DFT results

[DFT-r2SCAN] Zn2TaN3 in Cmc2_1, no. 36, gap: HSE06, wavelength: 589, thickness: 500: theoretical E_P at the smallest direct gap = 0.38 eV
[DFT-r2SCAN] LaNb2O6(10-1) surface in C2/m, no. 12 (remark: perhaps lowered by a distortion): surface energy σ = 0.71 J/m²
[r2SCAN+U] Ba6Mo3O14 in P3: lowest zone-centre optical mode frequency = 34 1/cm
[the Bethe-Salpeter equation for an X-ray absorption spectrum (on r2SCAN's bands)] Y2HfO5 in Cmcm, no. 63 (remark: at one of O's 3 sites): O K-edge XANES first-peak cross section (BSE) = 2.94 Mb